Calculated properties

With WC, we obtain for Cs2Au2ZnHgTe4 (space group C222) a harmonic average of the effective mass of holes over crystal directions of 0.573 m_e.
With DD-PBE0, we obtain for NaBaScWO6 (space group F-43m) a calculated Eg of 3.95 eV.
With PBEsol on HSE06 bands with spin–orbit coupling, we obtain for ZnP2 (space group I4122) an isotropic average of the electron mobility at T = 300 K of 364.9 cm2/V·s, an electron mobility perpendicular to the c axis at 300 K of 199.9 cm2/V·s, an electron mobility μe in the c direction at 300 K of 694.8 cm2/V·s, a directionally averaged hole mobility at 300 K of 540.0 cm2/V·s, a hole mobility in the ab plane at 300 K of 459.4 cm2/V·s and a hole mobility parallel to c at T = 300 K of 701.0 cm2/V·s. Measurements on ZnP2 (α, tetragonal, P41212) find an electron mobility of 1800 cm²/(V s). Measurements on ZnP2 (β, monoclinic, P21/c) find a hole mobility of 20 cm²/(V s).
With r²SCAN, we obtain for CdSbP (space group I212121) a ρ of 5.509 g/cm^3, a nearest-neighbor distance averaged over all atoms of 2.566 Å, an a of 4.811 Å, a cell length b of 7.552 Å, a cell parameter along the c axis of 8.797 Å and an average of the 2 shortest interatomic distances from the Sb site of 2.535 Å.
With HSE06+D3(BJ), we obtain for BiSb3Te4S2 (space group Pm) a formation energy referenced to the R-3m phases of Bi2Te2S and Sb2Te2S of 2.562 meV atom⁻¹.
With r²SCAN, we obtain for SnC (space group Imm2) a ρ of 6.610 g/cm^3, a nearest-neighbor distance averaged over all atoms of 1.897 Å, an a of 3.559 Å, a cell length b of 10.22 Å, a cell parameter along the c axis of 5.420 Å and a Sn-site bond distance averaged over the first neighbor shell of 2.281 Å.
Calculations on BaCaZn2Ge2 (space group Imm2) with DFT-LDA yield an E_f of -0.51 eV/atom.
Calculations on ordered Mg0.25Cd0.75Te (space group Pmm2) with r²SCAN yield a volume of 34.9 Å^3/atom.
With PET-OMat-S (machine-learned potential), we obtain for Rh3PtB4 (space group C222) a volume of 13.2 Å^3/atom.
Calculations on rocksalt-derived Mg2NbN3 (space group C2/m) with GGA-PBEsol yield a volume of 10.3 Å^3/atom.
With r²SCAN, we obtain for Cs4BeSb2 (space group R-3m) a harmonic average of the effective mass of holes over crystal directions of 1.418 m_e.
Calculations on WCo2 (space group Fd-3m) with HSE yield a lowest q = 0 optical phonon frequency ν_opt (minus sign if imaginary) of 109.0 1/cm.